Calculated properties

Crystal  Symmetry  Theory  Result
BaGa2Al  No. 62  r2SCAN  Ba-5d N(EF) per eV per Ba atom 0.48; Ga-4s N(EF) per eV per Ga atom 0.030; Ga-4p N(EF) per eV per Ga atom 0.34; Al-3p N(EF) per eV per Al atom 0.16
Cr4CoIr3  No. 139  r2SCAN  Cr-3d N(EF) per eV per Cr atom 1.11; Co-3d N(EF) per eV per Co atom 1.32; Ir-5d N(EF) per eV per Ir atom 0.81
Li3Pt2Ge2  No. 166  r2SCAN  Pt-5d N(EF) per eV per Pt atom 0.30; Ge-4s N(EF) per eV per Ge atom 0.066; Ge-4p N(EF) per eV per Ge atom 0.51
Ti2Ir3Ga2  R-3m  r2SCAN  Ti-3d N(EF) per eV per Ti atom 0.30; Ir-5d N(EF) per eV per Ir atom 0.17; Ga-4s N(EF) per eV per Ga atom 0.036; Ga-4p N(EF) per eV per Ga atom 0.16
V2CoIr5  No. 55  r2SCAN  V-3d N(EF) per eV per V atom 0.44; Co-3d N(EF) per eV per Co atom 0.57; Ir-5d N(EF) per eV per Ir atom 0.32
Y6Pd5Cu  No. 65  r2SCAN  Y-4d N(EF) per eV per Y atom 0.71; Pd-4d N(EF) per eV per Pd atom 0.18; Cu-3d N(EF) per eV per Cu atom 0.11
Zr6RuZn5  Cmmm  r2SCAN  Zr-4d N(EF) per eV per Zr atom 0.33; Ru-4d N(EF) per eV per Ru atom 0.23; Zn-3d N(EF) per eV per Zn atom 0.004
Mn2Ru  No. 194  r2SCAN  Mn-3d N(EF) per eV per Mn atom 0.59; Ru-4d N(EF) per eV per Ru atom 0.98
ordered Hf0.5Ti2.5N2  No. 12  r2SCAN  Hf-5d N(EF) per eV per Hf atom 0.25; Ti-3d N(EF) per eV per Ti atom 0.87; N-2p N(EF) per eV per N atom 0.076
RhIrO4  No. 109  r2SCAN  Rh-4d N(EF) per eV per Rh atom 0.80; Ir-5d N(EF) per eV per Ir atom 0.90; O-2p N(EF) per eV per O atom 0.36
rhombohedral PdAl  -  r2SCAN  Pd-4d N(EF) per eV per Pd atom 0.14; Al-3p N(EF) per eV per Al atom 0.20
LaCo2In  No. 51  r2SCAN  La-5d N(EF) per eV per La atom 0.85; La-4f N(EF) per eV per La atom 0.087; Co-3d N(EF) per eV per Co atom 0.57; In-5s N(EF) per eV per In atom 0.058; In-5p N(EF) per eV per In atom 0.49